Computed values

At the hybrid DFT (HSE06) level, an oxygen vacancy defect next to a niobium dopant on a hafnium site (Vac<sub>O</sub>–Nb<sub>Hf</sub>) in monoclinic HfO<sub>2</sub> (O site surrounded by 4 Hf atoms averaging 2.20 Å away, m<sub>tot</sub>(q = +1) = 0 μB, m<sub>tot</sub>(q = 0) = 1 μB) shows a mass-weighted atomic displacement between the relaxed +1 and 0 charge states of 1.81 amu^½ Å and a max. atomic displacement, +1/0 of 0.11 Å.
At the HISS level, a substitutional tantalum dopant (Ta<sub>Si</sub>) in c-Si (spin magnetic moments of 1 and 2 μB in charge states 0 and -1, respectively) shows a mass-weighted atomic displacement between the relaxed 0 and -1 charge states of 0.61 amu^½ Å and a max. atomic displacement, 0/-1 of 0.02 Å.
According to DD-r2SCAN, a hydrogen interstitial defect next to a phosphorus dopant on a silicon site (H<sub>i</sub>–P<sub>Si</sub>) in β-Si<sub>3</sub>N<sub>4</sub> in P6<sub>3</sub>/m (total magnetic moment 0 μB for q = +2 and 1 μB for q = +1, metastable configuration at q = +2) (remark: it has rearranged away from the named sites; one charge is never the lowest (negative U); the pair isn't bound at some charges) has a mass-weighted atomic displacement between the relaxed +2 and +1 charge states of 1.89 amu^½ Å and a max. atomic displacement, +2/+1 of 1.17 Å.
At the DFT (r2SCAN) level, vanadium (V, which isn't a vacancy) on Si's site in α-quartz SiO2 in P3221 (net spin 1 μB at charge 0 and 2 μB at charge -1) shows a mass-weighted atomic displacement between the relaxed 0 and -1 charge states of 1.94 amu^½ Å and a max. atomic displacement, 0/-1 of 0.14 Å.
At the DFT (r2SCAN) level, a potassium dopant on a gallium site (K<sub>Ga</sub>) in wurtzite GaN (spin magnetic moments of 2 and 1 μB in charge states 0 and -1, respectively) (remark: the spin is unsure) shows a mass-weighted atomic displacement between the relaxed 0 and -1 charge states of 1.75 amu^½ Å and a max. atomic displacement, 0/-1 of 0.15 Å.